Task: estimate the DLPNO-CCSD(T)/CBS//B3LYP-D4 plus ωB97M-V/SMD solvation result for the aqueous cleavage of the Si-O bond of Si(OH)F2-OSiH3 (a cluster model of SiO2) by NH3 (3 further explicit waters, etchant at 1 mol/L, associative path) (remark: this method missed its lab check).
Answer: ΔG‡ at 25 °C (maximum rise in G from the reactants or any prior on- or off-path minimum) 87.3 kJ mol⁻¹ and per-bond log10 TST rate (rate in s⁻¹) for 1 M etchant at T = 25 °C -2.5

Q: What does r²SCAN on HSE06 geometries give for P on O's site in MgO [Fm-3m] (charge +2, spin 1/2, about C2 symmetry, nucleus: O with 6 Mg at 2.07 to 2.14 Å, 3.24 Å from the atom with the most spin, mean of 2 alike) (remark: this charge is never the stable one; in a test radical the isotropic part was over 25% off the all-electron value)?
A: The isotropic ¹⁷O hyperfine constant A_iso is -4.85 MHz and the ¹⁷O axial hyperfine parameter b with A∥ = a + 2b is -2.73 MHz.

Task: estimate the HSE06 result for Ca at the Ti position in anatase O2Ti (with the pure elements as reservoirs) (remark: a hybrid suits this metal reservoir poorly; not checked against measurements).
Answer: formation energy for E_F in the middle of the band gap 4.97 eV, equilibrium charge state for a mid-gap Fermi level -2 e, formation energy in the +2 charge state with the Fermi level at the valence band maximum 4.10 eV, formation energy in the 0 charge state with the Fermi level at the valence band maximum 6.35 eV and formation energy in the -2 charge state with the Fermi level at the valence band maximum 8.65 eV

Q: What does r2SCAN give for the Σ25 (534)[11-2] symmetric tilt grain boundary in CsCl-type IrAl?
A: The radius of the largest empty sphere, measured to the nearest atom center is 2.11 angstrom.

Task: estimate the HSE06 on r²SCAN geometries result for Mo-doped ZnO (P63mc, 2.78% of Zn sites substituted, 1.2×10²¹ cm⁻³) (periodic array of neutral dopants, at the undoped r2SCAN lattice, site symmetry 3m, no spin-orbit coupling) (remark: this method missed its lab check).
Answer: calculated doping-induced band gap change between the host-like band edges -0.226 eV

Task: estimate the HSE06 result for an interstitial O atom near the interface of a Si4O5N2 layer on Si(001) (5.0 Å into the amorphous Si4O5N2 from interface 2, bonded to 1 N + 1 Si at charge 0, bonded to 2 Si at charge -2) (remark: one site in one model; its depth differs with its charge).
Answer: net spin magnetic moment in charge state -1 1 μB, minimum bond length at the O atom (O–Si bond), charge state -1 1.663 angstrom, IAO charge of the O atom, charge state -1 -0.80 e and maximum on-site spin moment from Hirshfeld partitioning, on N, charge state -1 0.50 μB

Task: estimate the CCSD(T)//ωB97X-D3(BJ) result for the gas-phase dissociation Ir(CO)(NH3) → Ir(CO) + NH3 (remark: not checked against measurements).
Answer: bond cleavage energy at 0 K 1.78 eV

Q: What does transition-state theory on r²SCAN+rVV10 give for WCl5 adsorbed on a full inhibitor layer of bis(dimethylamino)dimethylsilane (bound by SiMe2(NMe2)2 → SiC4H12N* + C2H6N*; 1.1 per nm²) on bare (100) face of TiN (1.78 nm² cell, gas at 10 Pa) (remark: not checked against measurements; with estimated vibrations)?
A: The log10(equilibrium coverage) of the molecularly adsorbed species at 400 °C, as a fraction of sites and with reactions neglected is 0.0.

Q: What does HSE06-D3(BJ)//r²SCAN+rVV10 give for the reaction Hf(NMe2)4 → HfC8H24N4(H)* (in which the surface's O-H bond parts, with what it took from the surface in brackets; Hf(NMe2)4 = tetrakis(dimethylamido)hafnium) at a full inhibitor layer of benzenethiol (bound by PhSH + OH* → C6H5S* + H2O; 4.2 per nm²) on amorphous HfO2 with 6.7 OH per nm² (1.19 nm² cell) (remark: not checked against measurements; a product has no bond to the surface, and might desorb; one patch of a glass that a learned potential made; other bonds change too)?
A: The final-state energy with products adsorbed, relative to reactants at infinite separation is -0.11 eV.

Task: estimate the r²SCAN+rVV10 result for the reaction Si-H* + Si3H8 → Si-SiH3* + SiH3(SiH3) on Si(100)-(2×1), with one H on each dimer atom (1.18 nm² cell).
Answer: Si-Si separation at the saddle point (bond formed in the reaction) 2.46 angstrom, d_TS(Si–H) of the bond formed in the reaction 1.84 angstrom, Si–H separation at the saddle point for the bond that breaks 1.87 angstrom, transition-state distance of the cleaved Si-Si bond 2.47 angstrom, lower bound on the magnitude of the imaginary vibrational frequency at the transition state 674 cm⁻¹ and ΔZPE‡ relative to the separated reactants -0.03 eV

Q: What does r2SCAN give for self-trapped holes (a peroxide at charge +2) in amorphous In-Ga oxide (In:Ga = 1:1) (on atoms within a few Å of an O site at the top of the valence band, originally bonded to Ga at 1.82 Å, Ga at 1.88 Å, In at 2.26 Å) (remark: a learned potential made the glass; not checked against measurements, and a related check on crystals missed; one site in one model)?
A: The (+2/0) level's depth below the conduction band minimum is 1.69 eV and the (+2/0) level relative to the valence band maximum is 0.06 eV.

Task: estimate the PBE0-D3(BJ) result for the gas-phase reaction SMe → S + Me (remark: not checked against measurements).
Answer: BDE at 298 K 312.2 kJ mol⁻¹ and molar reaction entropy Δ_rS_m at 298 K and 1 bar 118 J/(mol K)

Task: estimate the B2GP-PLYP-D3(BJ)//ωB97X-D3(BJ) result for the gas-phase dissociative electron attachment e⁻ + RhOI → RhI⁻ + O (remark: not checked against measurements).
Answer: thermodynamic threshold energy at 0 K 2.35 eV

Task: estimate the PBEsol result for Pca2₁ ZrO2 with 18.8% Sc on cation sites, compensated by vacancies on 4.69% of O sites (stress-free, one quasi-random Zr26Sc6O61 cell, uniform polarization reversal through the tetragonal structure) (remark: the same calculation in r2SCAN+rVV10 missed its lab check; a more distorted form of the stress-free polar phase is lower; real films switch at far lower fields).
Answer: intrinsic switching field from the maximum slope of the energy path, forward 4.5 MV/cm and ideal coercive field from the steepest point of the switching energy profile, backward 3.0 MV/cm

Task: estimate the r²SCAN+rVV10//rev-vdW-DF2 result for surface decomposition of CH3CCHCCH3* to CH3CCHCCH2* + H* on the Al termination of RuAl(100) (remark: the same calculation in rev-vdW-DF2 missed its lab check).
Answer: activation barrier relative to the adsorbed reactant 1.39 eV

Q: What does r2SCAN give for Σ3 [1-10] tilt ATGB in fcc Ag with (55-7) and (-1-13) terminating planes (remark: not checked against measurements)?
A: The single-crystal cleavage work parallel to the boundary planes is 2.07 J/m².

Q: What does rev-vdW-DF2 give for a bilayer of WSSe (S-W-Se from the bottom) on MoSSe (S-Mo-Se from the bottom) in AbA BcB stacking (sites lettered from the bottom, anions in capitals, strained to a common lattice) (remark: not checked against measurements)?
A: The change in electrostatic potential from the bottom vacuum to the top vacuum is 1351.4 mV, the in-plane rigid-layer mode frequency is 18.8 cm⁻¹ and the rigid-layer compressional mode frequency is 30.3 cm⁻¹.

Q: What does r²SCAN+rVV10 on rescaled rev-vdW-DF2 geometries give for a single B dopant replacing a host atom 0.7 Å under the Mo(111) surface (remark: the same calculation in rev-vdW-DF2 missed its lab check on pure metals)?
A: The reaction energy of B-for-Mo substitution by BH3 gas, with 3/2 H2(g) and solid Mo as by-products is -0.57 eV and the seg. energy (ref. like site at depth 5.2 Å, negative favors this site) is -1.98 eV.

Task: estimate the HSE06 result for interstitial F in ZB AsIn (charge -1).
Answer: isotropic on-site force constant of F 3.0 eV/Å²

Task: estimate the r²SCAN+rVV10 result for the reaction Hf* + 4 F* + Hacac(g) → Hf vacancy + HfF3(acac)(g) + HF(g) at a top Hf atom (originally bonded to 6 F) on amorphous HfF4 (a-HfF4) (1.39 nm² cell) (remark: this method missed its lab check on which materials etch; one site of one small amorphous model).
Answer: overall reaction energy per atom removed 2.70 eV

Q: What does r²SCAN-D4//ωB97X-D3(BJ) give for the gas-phase dissociative ionization e⁻ + Si(CH2SiMe3)(OMe)3 → Si(CH2SiMe3)(OMe)2⁺ + OCH3 + 2 e⁻ (remark: not checked against measurements)?
A: The thermodynamic threshold energy at 0 K is 10.53 eV.

Task: estimate the LAK result for CaBe2Ge2-type Ir2Si2Y (r2SCAN structure).
Answer: ⟨v_F⟩ 5.43 ×10⁵ m/s

Q: What does r²SCAN+rVV10 give for a wurtzite AlN(0001) capacitor with short-circuited Ag(111) electrodes (8 cation planes thick, fcc Ag strained to fit the film, abrupt single-domain model, at the interface that the polarization points away from) (remark: not checked against measurements; the electrode is strained by up to 5.3%; an electrode reconstructed)?
A: The N(film)–Ag(electrode) contacts per unit interface area is 15.4 per nm², the d_min(N_film–Ag_electrode) is 2.24 angstrom, the average contact length d_avg from nitrogen in the film to silver in the electrode is 2.42 angstrom, the Al(film)–Ag(electrode) contacts per unit interface area is 17.2 per nm², the d_min(Al_film–Ag_electrode) is 2.81 angstrom and the average contact length d_avg from aluminum in the film to silver in the electrode is 2.96 angstrom.

Q: What does r²SCAN + T-matrix give for interstitial W in C [Fd-3m] (neutral) (remark: not checked against measurements)?
A: The resonant frequency of phonon–defect scattering is 5.3 THz.